Simulation summary

DFT (PBEsol) run on TaSbNbAsO10 (Amm2, no. 38) (remark: doubtful: it includes the strain energy of another functional's geometry) finished: mixing energy relative to Ta2NbAsO10 and Sb2NbAsO10 in the Amm2 structure = -1.712 meV per atom